Computed values

formula  space group  case  theory  remark  classical migration barrier in the [001] direction (no zero-point correction) [eV]  diffusion barrier along [001] with r2SCAN zero-point correction [eV]
hexagonal TaN (tantalum(III) nitride)  P-62m  Ar$_\text{i}$ migration, Ar kicks out N and takes its lattice site en route  PBEsol on rescaled r2SCAN geometries  not checked against measurements; the small cell strains the interstitial, raising its energy; the small cell strains the saddle, raising its energy; a lower path may have been missed  3.17  3.14